Calculated properties

We ran r2SCAN on Hf-site vanadium in Hf2N2S (space group #164) (substituted fraction x = 1/12) and found that its lattice constant a is 3.550 Å, its c lattice constant is 6.391 Å, its ⟨d⟩ from the doped site to its 4 NNs is 1.957 Å and its atomic volume change ΔΩ/Ω_0 is -1.207 %. We ran PET-MAD-S 1.6+D3(BJ) (machine-learned potential) on ordered BiSbSe0.5Te2.5 (space group #12) and found that its atomic volume is 32.8 Å^3/atom. We ran PBEsol on CuPd5P2As2 (space group Fmm2) and found that its N(E) within ~0.4 eV of E_F is 0.613 states/eV per atom and its Cu3PAs–Pd3PAs mixing energy (Pmm2 endmembers as reference) is 12.18 meV atom⁻¹. When Pb3HfZrTiO9 (space group #156) is calculated with r2SCAN (remark: doubtful: it includes the strain energy of another functional's geometry), the formation energy from the elements is -2.72 eV/atom.